DFT results

SrYMgTaO<sub>6</sub> (10-1) surface (P2<sub>1</sub>, no. 4)
functional: r2SCAN
γ<sub>surf</sub>: 1.43 J/m²

Ni2Cu4InSb (P-4m2)
functional: r2SCAN+rVV10
ΔH<sub>f</sub>: 0.00 eV/atom

V<sub>2</sub>O<sub>5</sub>·3H<sub>2</sub>O (P1, no. 1)
functional: HSE06
computed energy gap: 3.05 eV

RbCuTe (P6<sub>3</sub>/mmc, no. 194)
functional: r2SCAN
bulk modulus B: 32 GPa

CaCu<sub>4</sub>P<sub>2</sub> (P4<sub>2</sub>/mnm, no. 136)
functional: PBEsol
bulk modulus B: 123 GPa

Ba<sub>3</sub>Si<sub>4</sub>Se (I4/mcm, no. 140)
functional: HSE06
computed energy gap: 1.20 eV

KNiZnGa4 (P4/mmm)
functional: r2SCAN
bulk modulus B: 45 GPa

Hf<sub>2</sub>W<sub>3</sub>Re (R-3m, no. 166)
functional: r2SCAN
modulus of rigidity: 105 GPa
modulus of elasticity: 276 GPa